| crystal | system | theory | perpendicular height of molybdenum measured from the outermost atoms of the clean surface [Å] | Δr(Mo) relative to the lattice site [Å] | minimum Mo–Si interatomic distance [Å] | minimum Mo–Ti interatomic distance [Å] | Bader charge of the molybdenum atom [e] | greatest distance moved by a host atom [Å] |
|---|---|---|---|---|---|---|---|---|
| Mo_Ti in TiSi₂(131) (C54 phase, Si/Ti termination, site depth 0.6 Å) | indexed with a < b < c | rev-vdW-DF2 | -0.73 | 0.12 | 2.50 | 3.12 | 0.10 | 0.08 |